Calculated properties

Sc$_2$VAlO$_6$ (space group R3, No. 146); SevenNet-l3i5 (machine-learned potential); single-crystal elastic constant C11: -3478 GPa; single-crystal elastic constant C12: 3950 GPa; single-crystal elastic constant C13: 122.7 GPa; single-crystal elastic constant C33: 234.4 GPa; single-crystal elastic constant C44: -9298 GPa
ZrCoPtAl (space group F$\bar{4}$3m, No. 216); MACE-MPA-0 (machine-learned potential); single-crystal elastic constant C11: 162.1 GPa; single-crystal elastic constant C12: 177.2 GPa; single-crystal elastic constant C44: 27.72 GPa
Ca3OTe2 (space group P-3m1); PBEsol (remark: doubtful: the cell is unstable against strain in DFT); single-crystal elastic constant C11: 53.28 GPa; single-crystal elastic constant C12: 64.24 GPa; single-crystal elastic constant C13: 33.79 GPa; single-crystal elastic constant C33: 89.85 GPa; single-crystal elastic constant C44: 37.95 GPa
CaTiN$_2$ (space group I$\bar{4}$2d, No. 122); PBEsol (remark: doubtful: the cell is unstable against strain in DFT); single-crystal elastic constant C11: 254.9 GPa; single-crystal elastic constant C12: 77.66 GPa; single-crystal elastic constant C13: 97.62 GPa; single-crystal elastic constant C33: 81.53 GPa; single-crystal elastic constant C44: 63.23 GPa
Zr$_3$Rh (space group Pm$\bar{3}$n, No. 223); PET-OMat-S (machine-learned potential); single-crystal elastic constant C11: 189.8 GPa; single-crystal elastic constant C12: 83.73 GPa; single-crystal elastic constant C44: -9.41 GPa
carbon diselenide (CSe$_2$) (space group P4$_2$/mnm, No. 136), P = 1.5 GPa; rVV10; single-crystal elastic constant C11: 16.97 GPa; single-crystal elastic constant C12: 17.03 GPa; single-crystal elastic constant C13: 15.08 GPa; single-crystal elastic constant C33: 23.01 GPa; single-crystal elastic constant C44: 6.09 GPa
CoPt$_4$Zn (space group P4/mmm, No. 123); PBEsol; single-crystal elastic constant C11: 432.9 GPa; single-crystal elastic constant C12: 126.9 GPa; single-crystal elastic constant C13: 198.0 GPa; single-crystal elastic constant C33: 317.9 GPa; single-crystal elastic constant C44: 104.0 GPa; Poisson's ratio ν$_H$ in the Hill approximation: 0.331
FeRhPdGa (space group F-43m); PBEsol (remark: doubtful: the cell is unstable against strain in DFT); single-crystal elastic constant C11: 182.0 GPa; single-crystal elastic constant C12: 207.3 GPa; single-crystal elastic constant C44: 83.77 GPa
LaPd$_2$Sb (space group Fm$\bar{3}$m, No. 225); MACE-MPA-0 (machine-learned potential); single-crystal elastic constant C11: 105.2 GPa; single-crystal elastic constant C12: 77.48 GPa; single-crystal elastic constant C44: -121.2 GPa
tetragonal CsZn₄Bi₂As (space group P4/mmm, No. 123); LDA (remark: doubtful: the cell is unstable against strain in DFT); single-crystal elastic constant C11: 28.31 GPa; single-crystal elastic constant C12: 58.53 GPa; single-crystal elastic constant C13: 27.27 GPa; single-crystal elastic constant C33: 32.09 GPa; single-crystal elastic constant C44: 13.54 GPa
Fe2Ir2Co2GaSi (space group P-4m2); PBEsol; single-crystal elastic constant C11: 322.3 GPa; single-crystal elastic constant C12: 160.6 GPa; single-crystal elastic constant C13: 218.7 GPa; single-crystal elastic constant C33: 291.0 GPa; single-crystal elastic constant C44: 103.5 GPa; Poisson's ratio ν$_H$ in the Hill approximation: 0.353
ThCu2As2 (space group P-3m1), on the lattice of ThCu2P2; r2SCAN; single-crystal elastic constant C11: 246.5 GPa; single-crystal elastic constant C12: 110.8 GPa; single-crystal elastic constant C13: 109.1 GPa; single-crystal elastic constant C33: 253.1 GPa; single-crystal elastic constant C44: -35.01 GPa
Fe3Ge (space group Fm-3m); r2SCAN (remark: doubtful); single-crystal elastic constant C11: 138.7 GPa; single-crystal elastic constant C12: 175.4 GPa; single-crystal elastic constant C44: 97.09 GPa
MgGeO$_2$ (space group I4mm, No. 107); rev-vdW-DF2 (remark: doubtful: the cell is unstable against strain in DFT); single-crystal elastic constant C11: 94.10 GPa; single-crystal elastic constant C12: 113.6 GPa; single-crystal elastic constant C13: 35.68 GPa; single-crystal elastic constant C33: 96.29 GPa; single-crystal elastic constant C44: 15.38 GPa
Hf$_3$SbN (space group Pm$\bar{3}$m, No. 221); PET-OMat-S (machine-learned potential) (remark: doubtful: the cell is unstable against strain in DFT); single-crystal elastic constant C11: 118.6 GPa; single-crystal elastic constant C12: 145.8 GPa; single-crystal elastic constant C44: 12.82 GPa
Pb$_2$ZnO$_3$ (space group P$\bar{3}$m1, No. 164); SevenNet-0+D3(BJ) (machine-learned potential) (remark: doubtful: the cell is unstable against strain in DFT); single-crystal elastic constant C11: 96.23 GPa; single-crystal elastic constant C12: 128.1 GPa; single-crystal elastic constant C13: 88.05 GPa; single-crystal elastic constant C33: 184.7 GPa; single-crystal elastic constant C44: 42.24 GPa
AgMn$_2$SbTe$_4$ (space group I$\bar{4}$2m, No. 121); PBEsol (remark: not the ground state); single-crystal elastic constant C11: 44.03 GPa; single-crystal elastic constant C12: 33.08 GPa; single-crystal elastic constant C13: 31.69 GPa; single-crystal elastic constant C33: 40.80 GPa; single-crystal elastic constant C44: -1.78 GPa; largest local magnetic moment (spin contribution): 4.251 Bohr magnetons
HfTa$_2$Zn$_3$ (space group P4/mmm, No. 123); SOGGA11 (remark: doubtful: the cell is unstable against strain in DFT); single-crystal elastic constant C11: 104.8 GPa; single-crystal elastic constant C12: 136.2 GPa; single-crystal elastic constant C13: 102.0 GPa; single-crystal elastic constant C33: 195.7 GPa; single-crystal elastic constant C44: 59.77 GPa
CdAl2O4 (space group R3m); HSE06 (remark: doubtful: the cell is unstable against strain in DFT); single-crystal elastic constant C11: 297.2 GPa; single-crystal elastic constant C12: 139.5 GPa; single-crystal elastic constant C13: 119.1 GPa; single-crystal elastic constant C33: 345.7 GPa; single-crystal elastic constant C44: -29.25 GPa
TlCuBrI (space group P3m1); PET-OMat-S (machine-learned potential); single-crystal elastic constant C11: 27.34 GPa; single-crystal elastic constant C12: 14.12 GPa; single-crystal elastic constant C13: 10.31 GPa; single-crystal elastic constant C33: 31.49 GPa; single-crystal elastic constant C44: -6.28 GPa
tricopper arsenide (Cu$_3$As) (space group Pm$\bar{3}$m, No. 221); r2SCAN (remark: doubtful: the cell is unstable against strain in DFT); single-crystal elastic constant C11: 156.8 GPa; single-crystal elastic constant C12: 8.80 GPa; single-crystal elastic constant C44: -5.07 GPa
Y2CoCrO6 (space group R-3), on the lattice of La2CoCrO6; SevenNet-l3i5 (machine-learned potential); single-crystal elastic constant C11: 213.6 GPa; single-crystal elastic constant C12: 131.0 GPa; single-crystal elastic constant C13: 41.69 GPa; single-crystal elastic constant C33: 97.98 GPa; single-crystal elastic constant C44: -9.00 GPa
CuAl (space group Pm$\bar{3}$m, No. 221); r2SCAN (remark: doubtful: the cell is unstable against strain in DFT); single-crystal elastic constant C11: 126.2 GPa; single-crystal elastic constant C12: 137.0 GPa; single-crystal elastic constant C44: 62.62 GPa
SnMn$_3$STe$_3$ (space group P3m1, No. 156); SevenNet-l3i5 (machine-learned potential); single-crystal elastic constant C11: 39.44 GPa; single-crystal elastic constant C12: 26.88 GPa; single-crystal elastic constant C13: 18.32 GPa; single-crystal elastic constant C33: 30.91 GPa; single-crystal elastic constant C44: -0.37 GPa